Calculated properties

| Compound | Space group | Functional | Reflectance at 450 nm [%] | Reflectance at 550 nm [%] | Reflectance at 633 nm [%] | Reflectance at 650 nm [%] |
|---|---|---|---|---|---|---|
| AsSe₂Sn₄Te | P2/m, monoclinic | r2SCAN+rVV10 | 68 | 71 | 71 | 71 |
| Ti4Nb3In | P4/mmm | DFT (r2SCAN) | 48 | 56 | 60 | 61 |